Calculated properties

ordered Mg0.5Cd0.5S (R3m, #160), biaxially strained by +2% in the (0001) plane, cell otherwise fixed by PBEsol -> min. optical phonon freq. at Γ (imag. as negative) 63.78 1/cm
ordered Sn0.25Si0.75 (P-4m2, #115) by GFN1-xTB (tight binding) -> min. optical phonon freq. at Γ (imag. as negative) 73.39 1/cm
Sn2AuAg2Cu (P-3m1, #164) by PET-OMat-S (machine-learned potential) -> min. optical phonon freq. at Γ (imag. as negative) 20.44 1/cm
magnesium hafnate (MgHfO3) (Pm-3m, #221) by r²SCAN -> min. optical phonon freq. at Γ (imag. as negative) -262.2 1/cm